Calculations on cubic Hf4Ag3AuCu16 (P-43m, #215) with GAM (remark: doubtful: it includes the strain energy of another functional's geometry) yield a mixing energy relative to HfAuCu4 and HfAgCu4 in the F-43m structure of -0.363 meV/atom.